Calculations on Ca$_2$Au$_2$AsP [C2/m, No. 12] with r2SCAN yield an incompressibility of 73 GPa. Calculations on SbO$_2$At [Cmcm, No. 63] (ε$_{biax}$ = +1% in the (001) plane) with optB88-vdW (remark: doubtful: it relaxed to a cell whose proportions differ from the given one's by over 8%) yield a V/N of 24.2 Å^3/atom.